Simulation summary

## LaYO2(O2) in Cm
PBEsol's harmonic phonons results
ΔE_g(ZPR) at fixed lattice constants: -1132 meV
band gap renormalization at room temperature (fixed lattice): -1313 meV

## RhTaO4 in I41md, no. 109
PBEsol's harmonic phonons results
ΔE_g(ZPR) at fixed lattice constants: -227 meV
band gap renormalization at room temperature (fixed lattice): -312 meV